First-principles data

formula, symmetry, system, theory, mean distance from N to 3 In neighbours (for the defect's N) [Å]
bixbyite In2O3, #206, "oxygen vacancy paired with nitrogen substituting for oxygen, charge state +1, C1 symmetry", RPBE at r²SCAN's lattice, 2.122